| Formula | Symmetry | Case | Theory | Remark | Result |
|---|---|---|---|---|---|
| NaPbIrH6 | F-43m | - | DFT (PBEsol) | - | effective mass of electrons 0.48 m0 |
| Sr5N2Se2 | C2/m | - | DD-r2SCANH | - | calculated VBM–CBM gap 1.89 eV |
| disodium disulfide | I4/mmm | - | DFT (PBEsol) | doubtful | directionally averaged hole effective mass (harmonic mean) 1.024 m0 |
| HgInTeI | P3m1 | - | r2SCAN+D3(BJ) | - | C44 8.21 GPa; ν_H 0.276 |
| ordered Zr0.75Ti0.25MoGe | Pm | - | mBEEF | - | density of electronic states g(E) within roughly 0.4 eV on either side of the Fermi level 0.470 states/eV per atom |
| MoW3Si4Ge4 | Immm | - | PET-OMat-S (machine-learned potential) | - | volume per atom 14.5 Å3/atom |
| La3RhAl3Ge2 | P31m | neutral nitrogen interstitial, 27 atoms per supercell | r2SCAN meta-GGA | - | density of electronic states g(E) within roughly 0.4 eV on either side of the Fermi level 0.406 states/eV per atom |
| RhPdNi2Ge2 | P4mm | - | HSE06 hybrid DFT | - | density of electronic states g(E) within roughly 0.4 eV on either side of the Fermi level 0.287 states/eV per atom |
| Ti3Cu2Ga | P4/mmm | - | r2SCAN meta-GGA | - | a-axis lattice constant 2.810 Å; lattice parameter c 11.04 Å; density 6.483 g/cm3; average nearest-neighbor distance 2.693 Å; minimum interatomic distance 2.669 Å |
| MgY2Ni9 | R3m | - | HSE06 hybrid DFT | - | density of electronic states g(E) within roughly 0.4 eV on either side of the Fermi level 0.270 states/eV per atom; spin polarization near E_F 11.98 %; largest local spin magnetic moment μ_spin 0.732 μ_B |
| Fe2Ni9Zn | P4/mmm | neutral vacancy on the nickel sublattice (site 4 of 4), pure-element reservoirs, 48-atom supercell | DFT (PBEsol) | - | formation energy E_f 1.75 eV |
| Ni3CuAl2 | P4/mmm | - | LAK | doubtful: the average over energy may be far from the value at the Fermi level itself, and can even change the other way | density of electronic states g(E) within roughly 0.4 eV on either side of the Fermi level 0.451 states/eV per atom |
| Mg2CdZn3Te6 | P1 | - | PBEsol+D3(BJ) | - | calculated largest gap near E_F 1.269 eV; calculated E_gap (HOMO-LUMO) 1.269 eV |
| PdZn3 | C2/m | neutral nitrogen interstitial, 32 atoms per supercell | HISS | - | density of electronic states g(E) within roughly 0.4 eV on either side of the Fermi level 0.212 states/eV per atom |
| TiAu3Zn2 | P4/mmm | (110) surface, 6.5 Å film | HSE06 hybrid DFT | doubtful: it includes the strain energy of another functional's geometry | surface energy per unit area 1.07 J m-2 |
| Cu2PtC6N8H6 | P-3m1 | neutral vacancy on the hydrogen sublattice, 69 atoms per supercell | HSE06+D3(BJ) | doubtful | calculated largest gap near E_F 2.610 eV |